[r²SCAN on HSE06 geometries] HZO (HfZrO4) (Pc, No. 7), W_{Hf}–Al_{Zr} complex, polar orthorhombic phase, Hf and Zr in alternate (001) planes, charge -1, spin 1, about C1 symmetry, nucleus: W with 7 O at 2.02 to 2.27 Å, part of the defect and with the most spin (remark: transition-metal guests' couplings missed their lab check; the orbital term is left out, and may be large; the isotropic part lacks core polarization; in a test radical the isotropic part was over 25% off the all-electron value): anisotropic ¹⁸³W hyperfine coupling constant b (A∥ = a + 2b) = 7.62 MHz